Simulation summary

* amorphous multicomponent oxide with In, Ga and Zn cations in a mole ratio of 1:3:6, O atom (bonded to 1 Ga and 2 Zn at 1.80 to 1.95 Å), sample 8, generated by quenching, no defect introduced: LAK on r2SCAN geometries (remark: such values missed their lab check; a learned potential made the glass; the sign means little, as η is near 1) C_Q (e²qQ/h) of ¹⁷O -2.92 MHz
* W(C2H4)Cl5 adsorbed on W(110): optB88-vdW//rev-vdW-DF2 (remark: the same calculation in rev-vdW-DF2 missed its lab check; some starts fell apart, so it may be short-lived) ΔEf [W(s), CH4(g), HCl(g), H2(g) reference] -2.69 eV
* HfS2 (P-3m1) with 1.04% of the S sites occupied by N (3.1×10²⁰ cm⁻³), layered bulk crystal, periodic neutral dopants, pristine r2SCAN+rVV10 cell, no SOC: TASK on r2SCAN+rVV10 geometries (remark: the same calculation in HSE06 missed its lab check) calculated shift in band-gap energy when the undoped host is given as many holes, balanced by a uniform negative background charge 0.013 eV, m*h,opt of the undoped host at matched carrier density with jellium compensation 0.903 mₑ, bare plasma energy of the undoped host with the same number of holes in jellium 0.689 eV
* C_i near SiO2/4H-SiC on the polar (0001) and (0001̄) faces (model 3), 0.6 Å into the amorphous SiO2 from interface 2, the C face, (000-1), of 4H-SiC against SiO2, bonded to 1 C + 1 O at charge +2, bonded to 1 C + 1 H + 2 Si at charge -2: HSE (remark: one site in one model) net spin magnetic moment in charge state 0 0.00 μ_B, nearest-neighbor distance of the C atom, to O, charge state 0 1.238 Å, atomic charge of C in the intrinsic atomic orbital basis, charge state 0 0.05 e